DFT results

At the HSE06 on r2SCAN+rVV10 geometries level, Ca/Hf co-substituted wurtzite GaN with cation-site fractions of 16.7% Ca and 16.7% Hf ((0001)-oriented film at 0% biaxial strain, single Ga$_{32}$Ca$_{8}$Hf$_{8}$N$_{48}$ special quasirandom structure, lowest unconstrained polarization-switching path found for 48 formula units) shows a computed E$_{g}$ (at the transition state) of 2.46 eV.
According to r²SCAN, antipolar orthorhombic (Pbca) ZrO2 with Si on 3.12% of the cation sites and Ti on 3.12% of the cation sites (stress-free, one quasi-random Zr30SiTiO64 cell) (remark: not checked against measurements) has a computed E$_{g}$ (counting any defect levels) of 3.34 eV.
According to GGA-PBEsol, anatase-type TiO$_{2}$ containing 1 interstitial Li and 1 Ti-site Y for every 16 formula units (lowest-energy configuration found, zero stress, space group P1) (remark: not checked against measurements) has a computed E$_{g}$ of 2.07 eV.
According to GGA-PBEsol, perovskite-phase GdScO$_{3}$ ((111) film, 0% epitaxial strain, P21/c structure) (remark: not checked against measurements; functionals give different space groups; 4f levels left out) has a computed E$_{g}$ of 4.31 eV.
According to r²SCAN, tetragonal (P42/nmc) Hf$_{0.5}$Zr$_{0.5}$O$_{2}$ co-doped with 9.38 at.% Sc and 9.38 at.% P (cation basis) (zero stress, one Hf$_{13}$Zr$_{13}$Sc$_{3}$P$_{3}$O$_{64}$ special quasirandom structure (SQS)) (remark: not checked against measurements; the tetragonal cell is distorted, and is tetragonal only on average) has a computed E$_{g}$ (counting any defect levels) of 4.48 eV.
At the HSE06 on r2SCAN+rVV10 geometries level, antipolar orthorhombic (Pbca) HfO$_{2}$ co-doped with 6.25 cat.% Ba and 6.25 cat.% W (zero stress, one Hf$_{28}$Ba$_{2}$W$_{2}$O$_{64}$ special quasirandom structure (SQS)) (remark: not checked against measurements) shows a computed E$_{g}$ (counting any defect levels) of 3.35 eV.
According to HSE06 on r2SCAN+rVV10 geometries, sphalerite-type AlN with In and Y occupying 16.7% and 16.7% of the cation sublattice, respectively (zero stress, one Al$_{32}$In$_{8}$Y$_{8}$N$_{48}$ special quasirandom structure (SQS)) (remark: this method missed its lab check) has a computed E$_{g}$ (counting any defect levels) of 3.41 eV.
According to HSE06 on r2SCAN+rVV10 geometries, Zn/Ge co-substituted wurtzite AlN with cation-site fractions of 25% Zn and 25% Ge (zero stress, one Al$_{24}$Zn$_{12}$Ge$_{12}$N$_{48}$ special quasirandom structure (SQS)) (remark: this method missed its lab check) has a computed E$_{g}$ (counting any defect levels) of 2.68 eV.
At the HSE level, Hf$_{0.25}$Zr$_{0.75}$O$_{2}$ in the tetragonal P42/nmc structure with Sr replacing 6.25% of the cations, charge-balanced by vacancies on 3.12% of the O sites (zero stress, one Zr$_{23}$Hf$_{7}$Sr$_{2}$O$_{62}$ special quasirandom structure (SQS)) (remark: not checked against measurements; the tetragonal cell is distorted, and is tetragonal only on average; nearer to cubic than to tetragonal) shows a computed E$_{g}$ (counting any defect levels) of 5.63 eV.
According to r²SCAN, sphalerite-type GaN with Mg and Ta occupying 4.17% and 2.08% of the cation sublattice, respectively (zero stress, one Ga$_{45}$Mg$_{2}$TaN$_{48}$ special quasirandom structure (SQS)) (remark: the same calculation in HSE06 missed its lab check) has a computed E$_{g}$ (counting any defect levels) of 1.85 eV.
At the HSE06 on r2SCAN+rVV10 geometries level, Ca-doped polar orthorhombic ZrO$_{2}$ (Pca2₁) with Ca on 6.25% of cation sites and charge-compensating vacancies on 3.12% of O sites ((001) film, 0% epitaxial strain, one Zr$_{30}$Ca$_{2}$O$_{62}$ SQS supercell) (remark: not checked against measurements; the polar phase is strongly distorted) shows a computed E$_{g}$ (counting any defect levels) of 5.34 eV.
According to GGA-PBEsol, sphalerite-type AlN with Sr and Zr occupying 12.5% and 12.5% of the cation sublattice, respectively (zero stress, one Al$_{36}$Sr$_{6}$Zr$_{6}$N$_{48}$ special quasirandom structure (SQS)) (remark: the same calculation in HSE06 missed its lab check) has a computed E$_{g}$ (counting any defect levels) of 1.54 eV.
At the DD-PBE0 on r2SCAN+rVV10 geometries level, C-substituted perovskite BaTiO$_{3}$ (1 C on Ti sites per 8 formula units) (fully relaxed, space group R3m) (remark: not checked against measurements; functionals give different forms of the perovskite cell) shows a computed E$_{g}$ of 4.12 eV.
According to HSE06 on r2SCAN+rVV10 geometries, polar orthorhombic (Pca21) Hf0.25Zr0.75O2 with Si on 6.25% of the cation sites (stress-free, one quasi-random Zr23Hf7Si2O64 cell, uniform polarization reversal with oxygen crossing the cation planes, through Pbcm) (remark: a more distorted form of the stress-free polar phase is lower) has a computed E$_{g}$ (at the transition state) of 5.47 eV.
According to HSE06 on r2SCAN+rVV10 geometries, HfO$_{2}$ in the tetragonal P42/nmc structure with Lu replacing 6.25% of the cations, charge-balanced by vacancies on 1.56% of the O sites (+2% biaxial strain relative to the polar phase's (111) plane, lowest-energy orientation for this phase, one Hf$_{30}$Lu$_{2}$O$_{63}$ SQS cell) (remark: not checked against measurements; the tetragonal cell is distorted, and is tetragonal only on average) has a computed E$_{g}$ (counting any defect levels) of 5.90 eV.
According to HSE06 on r2SCAN+rVV10 geometries, perovskite BaZrO3 with 1 N for O and 1 F for O in 8 formula units (lowest arrangement found, stress-free, space group Pmm2) (remark: not checked against measurements; its symmetry isn't settled) has a computed E$_{g}$ of 4.18 eV.
At the GGA-PBEsol level, Al-Mo co-doped Pbcn Hf$_{0.5}$Zr$_{0.5}$O$_{2}$ (12.5 cat.% Al, 6.25 cat.% Mo) (zero stress, one Hf$_{13}$Zr$_{13}$Al$_{4}$Mo$_{2}$O$_{64}$ special quasirandom structure (SQS)) (remark: not checked against measurements) shows a computed E$_{g}$ (counting any defect levels) of 2.00 eV.
According to HSE06 on r2SCAN+rVV10 geometries, m-phase HfO$_{2}$ (P21/c) containing magnesium at 3.12% and tantalum at 6.25% of all cations (zero stress, one Hf$_{29}$Ta$_{2}$MgO$_{64}$ special quasirandom structure (SQS)) (remark: not checked against measurements) has a computed E$_{g}$ (counting any defect levels) of 5.21 eV.
At the LDA level, perovskite SrZrO3 with 2 Ga for Zr and 1 O vacancy in 8 formula units (lowest arrangement found, stress-free, space group Amm2) (remark: not checked against measurements; its symmetry isn't settled) shows a computed E$_{g}$ of 3.24 eV.
According to GGA-PBEsol, rock salt GaN with Be on 12.5% of the cation sites and Si on 12.5% of the cation sites (stress-free, one quasi-random Ga36Be6Si6N48 cell) (remark: the same calculation in HSE06 missed its lab check) has a computed E$_{g}$ (counting any defect levels) of 1.25 eV.
At the DD-PBE0 on r2SCAN+rVV10 geometries level, 16-formula-unit rock-salt MgO supercell with 1 Li_Mg and 1 F_O (most stable configuration found, cell and ions fully relaxed, I4mm symmetry) (remark: not checked against measurements) shows a computed E$_{g}$ of 8.04 eV.
At the HSE06 on r2SCAN+rVV10 geometries level, Zn/Zr co-substituted wurtzite AlN with cation-site fractions of 16.7% Zn and 16.7% Zr ((0001)-oriented film at -3% biaxial strain, single Al$_{32}$Zn$_{8}$Zr$_{8}$N$_{48}$ special quasirandom structure, lowest unconstrained polarization-switching path found for 48 formula units) shows a computed E$_{g}$ (at the transition state) of 3.31 eV.
At the DD-PBE0 on r2SCAN+rVV10 geometries level, rutile TiO$_{2}$ with 1 Ti replaced by Zn and 2 O by F in a supercell of 16 formula units (most stable configuration found, cell and ions fully relaxed, C2/m symmetry) (remark: not checked against measurements) shows a computed E$_{g}$ of 3.24 eV.
According to HSE06 on r2SCAN+rVV10 geometries, ZnO in the flat-layer P6_3/mmc-type hexagonal structure (planarity imposed), 8.33% of cation sites occupied by Cd (film constrained in plane to the (0001) net of the wurtzite phase, equibiaxial strain -1%, alloy modeled by one Zn$_{44}$Cd$_{4}$O$_{48}$ SQS) (remark: this method missed its lab check) has a computed E$_{g}$ (counting any defect levels) of 2.71 eV.